Simulation summary

crystal  space group  case  functional  remark  result  measured
TaCo3  I4/mmm  -  MGGAC  -  electronic density of states near the Fermi level (within about 0.4 eV) 0.935 states/eV per atom  -
In3GaTe2S2  Pm  -  MS0  -  CBM effective mass 0.23 m_e  -
AuNiO2  R-3m  -  DFT-r2SCAN  -  average volume per atom 11.4 Å^3/atom  -
Rh10SnPb  Cmmm  1 + 1 superlattice  PET-OMat-S (machine-learned potential)  -  bulk modulus 201 GPa  -
MnMoCo2Ni4  P4/mmm  2 + 2 superlattice  rSCAN  -  magnetization M 0.81 μB per atom  -
TaMoRhCu5  Amm2  1 + 1 superlattice  DFT-r2SCAN  -  average volume per atom 13.2 Å^3/atom  -
Hf3Zr3PtPd  R-3  2 + 2 superlattice  DFT-HSE06  -  average volume per atom 20.1 Å^3/atom  -
zeta-Ta4C3  R-3m  -  DFT-r2SCAN  -  a-axis lattice constant 3.134 Å; c-axis length 30.30 Å; density 14.68 g cm⁻³; avg. NN distance rNN 2.196 Å; avg. distance from Ta to its 3 NNs 2.196 Å  a = 3.116, c = 30 Å (laitakarite type)
Y4PdAuPb2  P-1  2 + 2 superlattice  OFR2  doubtful: it includes the strain energy of another functional's geometry  E_f -0.77 eV atom⁻¹  -
Hf4MnFeIr2  P4/mmm  1 + 1 superlattice  SCAN+rVV10  doubtful: it includes the strain energy of another functional's geometry  E_f -0.78 eV atom⁻¹  -
β-molybdenum diboride  -  -  r2SCAN+rVV10  doubtful: it includes the strain energy of another functional's geometry  E_f -0.46 eV atom⁻¹  MoB2 (hexagonal, P6/mmm): formation enthalpy = -96.2 kJ/mol, or -0.332 eV/atom (298 K)
CoNi3S4  P-43m  -  PBEsol+DMFT  -  largest paramagnetic-state d-shell local moment at long times 0.362 μ_B; largest equal-time local magnetic moment of any d shell 1.527 μ_B; quasi-particle mass in units of the bare band mass 1.387  -
Sn2Cd2SeSTe2  Pm  -  r2SCAN+rVV10  -  electronic density of states near the Fermi level (within about 0.4 eV) 0.165 states/eV per atom  -
TaNbFe  Fmmm  -  DFT-r2SCAN  -  average volume per atom 15.5 Å^3/atom  -
Ni3Cu  C2/m  -  DFT-PBEsol  -  magnetization M 0.37 μB per atom  -
Hf4CuZnGa2  R-3m  -  optB88-vdW  doubtful: it includes the strain energy of another functional's geometry  E_f -0.24 eV atom⁻¹  -